First-principles data

O5Ta2 (C2/m, No. 12), at a pressure of 12 GPa; r2SCAN meta-GGA; volumetric mass density 8.231 g/cm^3; mean NN distance 1.894 Å; smallest first-neighbour distance of oxygen 1.875 Å; longest O bond length in the first coordination shell 2.023 Å; (V − V0)/V0 -27.29 % [measured: O5Ta2 (orthorhombic) at ambient pressure: density = 8.02 g/cm³ (theoretical density)]